DFT results

[r2SCAN+U] CaMn4Si5O15 (space group P-1): crystallographic density Dx = 3.60 g/cm3, energy relative to the most stable decomposition products = -5 meV atom⁻¹ [experiment: density 3.75 g/cm³ (rhodonite)]
[r2SCAN] tetragonal LiZrSb (space group P4/nmm, tetragonal): crystallographic density Dx = 5.02 g/cm3, energy relative to the most stable decomposition products = 214 meV atom⁻¹, cohesive energy Ec = 3.84 eV per atom, DOS at EF = 0.66 per eV per atom
[r2SCAN+U] Mn2TiO4 (space group P4322): crystallographic density Dx = 4.51 g/cm3, energy relative to the most stable decomposition products = 0 meV atom⁻¹ [experiment: density 4.49 g/cm³ (α)]
[r2SCAN+rVV10] monoclinic ordered Y2Se2.5S0.5 (space group C2/m, monoclinic): crystallographic density Dx = 4.68 g/cm3, energy relative to the most stable decomposition products = 93 meV atom⁻¹, cohesive energy Ec = 5.54 eV per atom
[r2SCAN] orthorhombic MgCu3 (space group Pmmn, orthorhombic): crystallographic density Dx = 6.87 g/cm3, energy relative to the most stable decomposition products = 56 meV atom⁻¹, cohesive energy Ec = 3.39 eV per atom, DOS at EF = 0.27 per eV per atom
[r2SCAN] tetragonal Nb27F (space group I4/mmm, tetragonal), nonmagnetic calculation: crystallographic density Dx = 8.44 g/cm3, cohesive energy Ec = 6.32 eV per atom, DOS at EF = 1.14 per eV per atom
[r2SCAN] CsCuO (space group Cmcm): crystallographic density Dx = 4.50 g/cm3, energy relative to the most stable decomposition products = -57 meV atom⁻¹, cohesive energy Ec = 3.54 eV per atom
[r2SCAN] tetragonal NaAgO (space group I4/mmm, tetragonal): crystallographic density Dx = 4.79 g/cm3, energy relative to the most stable decomposition products = -39 meV atom⁻¹, cohesive energy Ec = 3.17 eV per atom
[r2SCAN+rVV10] monoclinic K2Sb4S7 (space group C2/c, monoclinic): crystallographic density Dx = 3.75 g/cm3, energy relative to the most stable decomposition products = -5 meV atom⁻¹, cohesive energy Ec = 3.33 eV per atom
[r2SCAN] cubic Co2NbSi (space group Fm-3m, cubic): crystallographic density Dx = 7.90 g/cm3, energy relative to the most stable decomposition products = 153 meV atom⁻¹, cohesive energy Ec = 5.50 eV per atom, DOS at EF = 0.30 per eV per atom
[r2SCAN+rVV10] orthorhombic Ta2PdS5 (space group Cmcm, orthorhombic): crystallographic density Dx = 6.32 g/cm3, energy relative to the most stable decomposition products = 60 meV atom⁻¹, cohesive energy Ec = 5.54 eV per atom, DOS at EF = 0.05 per eV per atom
[r2SCAN] orthorhombic Y2InN (space group Cmcm, orthorhombic): crystallographic density Dx = 6.21 g/cm3, energy relative to the most stable decomposition products = 76 meV atom⁻¹, cohesive energy Ec = 5.08 eV per atom, DOS at EF = 0.31 per eV per atom
[r2SCAN] cubic Zr63Ru (space group Im-3m, cubic): crystallographic density Dx = 6.59 g/cm3, energy relative to the most stable decomposition products = 99 meV atom⁻¹, cohesive energy Ec = 5.62 eV per atom, DOS at EF = 1.47 per eV per atom
[PBEsol] orthorhombic SrNb8O14 (space group Pbam, orthorhombic): crystallographic density Dx = 6.29 g/cm3, energy relative to the most stable decomposition products = -22 meV atom⁻¹
[r2SCAN] cubic Sc16Cu32Ga15As (space group Im-3m, cubic): crystallographic density Dx = 6.97 g/cm3, energy relative to the most stable decomposition products = 48 meV atom⁻¹, cohesive energy Ec = 4.06 eV per atom, DOS at EF = 0.32 per eV per atom
[r2SCAN] tetragonal CuIn5S8 (space group P-42m, tetragonal): crystallographic density Dx = 4.25 g/cm3, energy relative to the most stable decomposition products = 38 meV atom⁻¹, cohesive energy Ec = 3.52 eV per atom [experiment: Cu0.5In2.5S4 (alloy, spinel, Fd-3m): density 4.85 g/cm³ (X-ray density)]
[r2SCAN+rVV10] Cd8Zn3PtTe12 (space group P1), no spin: crystallographic density Dx = 6.12 g/cm3, cohesive energy Ec = 2.59 eV per atom
[r2SCAN] tetragonal KRuP (space group P4/nmm, tetragonal): crystallographic density Dx = 3.37 g/cm3, energy relative to the most stable decomposition products = -58 meV atom⁻¹, cohesive energy Ec = 4.18 eV per atom, DOS at EF = 0.35 per eV per atom
[r2SCAN] monoclinic LaHfF7 (space group P2_1, monoclinic): crystallographic density Dx = 4.81 g/cm3, energy relative to the most stable decomposition products = 27 meV atom⁻¹, cohesive energy Ec = 6.07 eV per atom
[r2SCAN] tetragonal FeSi2 (space group P4/mmm, tetragonal): crystallographic density Dx = 5.06 g/cm3, energy relative to the most stable decomposition products = 71 meV atom⁻¹, cohesive energy Ec = 4.88 eV per atom, DOS at EF = 0.30 per eV per atom [experiment: density 4.69 g/cm³ (α, pycnometric)]
[r2SCAN] hexagonal DyRhBi (space group P-62m, hexagonal): crystallographic density Dx = 11.90 g/cm3, energy relative to the most stable decomposition products = 20 meV atom⁻¹, DOS at EF = 0.50 per eV per atom
[r2SCAN] rhombohedral CuMg8Al15O32 (space group R-3m, rhombohedral): crystallographic density Dx = 3.67 g/cm3, energy relative to the most stable decomposition products = 1 meV atom⁻¹, cohesive energy Ec = 6.03 eV per atom
[r2SCAN] rhombohedral UTaC2 (space group R-3m, rhombohedral): crystallographic density Dx = 14.21 g/cm3, energy relative to the most stable decomposition products = -78 meV atom⁻¹, cohesive energy Ec = 7.76 eV per atom, DOS at EF = 0.70 per eV per atom
[r2SCAN] monoclinic LiBa3N (space group C2/m, monoclinic), nonmagnetic calculation: crystallographic density Dx = 3.52 g/cm3, cohesive energy Ec = 2.87 eV per atom, DOS at EF = 0.732 per eV per atom
[r2SCAN+rVV10] tetragonal NaMg4(AsO4)3 (space group I-42d, tetragonal): crystallographic density Dx = 4.05 g/cm3, energy relative to the most stable decomposition products = -28 meV atom⁻¹, cohesive energy Ec = 4.86 eV per atom
[r2SCAN+U+rVV10] monoclinic AlCrO3 (space group P2_1/m, monoclinic): crystallographic density Dx = 3.97 g/cm3, energy relative to the most stable decomposition products = 102 meV atom⁻¹
[r2SCAN] LiMn2Al8 (space group Pbam): crystallographic density Dx = 3.05 g/cm3, energy relative to the most stable decomposition products = 100 meV atom⁻¹, cohesive energy Ec = 3.45 eV per atom, DOS at EF = 0.28 per eV per atom
[r2SCAN] triclinic Co13Au2 (space group P-1, triclinic): crystallographic density Dx = 10.73 g/cm3, energy relative to the most stable decomposition products = 113 meV atom⁻¹, cohesive energy Ec = 4.44 eV per atom, DOS at EF = 0.78 per eV per atom
[r2SCAN+rVV10] trechmannite (AgAsS2): crystallographic density Dx = 4.83 g/cm3, energy relative to the most stable decomposition products = -15 meV atom⁻¹, cohesive energy Ec = 3.26 eV per atom [experiment: density 4.7 g/cm³ (trechmannite)]
[r2SCAN+rVV10] CeAg3Te3 (space group R-3): crystallographic density Dx = 7.11 g/cm3, energy relative to the most stable decomposition products = 12 meV atom⁻¹, cohesive energy Ec = 3.73 eV per atom
[r2SCAN+D4] Bi7ScGe8Te20 (space group P3m1): crystallographic density Dx = 6.84 g/cm3, energy relative to the most stable decomposition products = 46 meV atom⁻¹
[r2SCAN] tohdite (Al5O7(OH)): crystallographic density Dx = 3.71 g/cm3, energy relative to the most stable decomposition products = 6 meV atom⁻¹, cohesive energy Ec = 6.14 eV per atom [experiment: density 3720 kg/m³ (tohdite, 298 K)]